Simulation summary

compound; case; method; remark; mixing enthalpy ΔH_mix with respect to ZrSe2 and ZrTe2 in the same 2D structure [meV atom⁻¹]
ordered ZrTe1.5Se0.5; isolated sheet; PW91; doubtful: it includes the strain energy of another functional's geometry; 0.969